Calculated properties

We ran r2SCAN meta-GGA on GaB2N2P [I-4m2] and found that its reciprocal of the direction-averaged inverse hole effective mass is 0.344 m_e. When SrPdO3 [Cmcm] is calculated with TASK (remark: doubtful), the reciprocal of the direction-averaged inverse hole effective mass is 2.114 m_e. We ran MS-B86bl on CsNaSe [P-6m2] and found that its reciprocal of the direction-averaged inverse hole effective mass is 0.997 m_e. When LiSiNO [Pmmn] is calculated with HSE06 hybrid DFT (remark: doubtful), the reciprocal of the direction-averaged inverse hole effective mass is 0.671 m_e. We ran r2SCAN meta-GGA on FrNa2AsS4 [I-42m] and found that its reciprocal of the direction-averaged inverse hole effective mass is 1.427 m_e. When PbCaS2 [R-3m] is calculated with GLLB-SC, the reciprocal of the direction-averaged inverse hole effective mass is 0.406 m_e. When NaAg3TiSe4 [P-43m] is calculated with DFT (PBEsol), the reciprocal of the direction-averaged inverse hole effective mass is 0.567 m_e, the G_VRH is 7.62 GPa, the Young's modulus E in the Hill approximation is 21.36 GPa, the elastic tensor component C11 is 57.04 GPa and the elastic tensor component C12 is 26.10 GPa. We ran HLE17 on RbSnH [P2_1/m] and found that its reciprocal of the direction-averaged inverse hole effective mass is 1.062 m_e.